Simulation summary

| compound | symmetry | functional | magnetocrystalline anisotropy energy per unit volume [MJ/m³] | E_MAE [meV per magnetic atom] |
|---|---|---|---|---|
| Ti2Mn3Sb2 | R3m, rhombohedral | r2SCAN+SOC | -0.066 | -0.010 |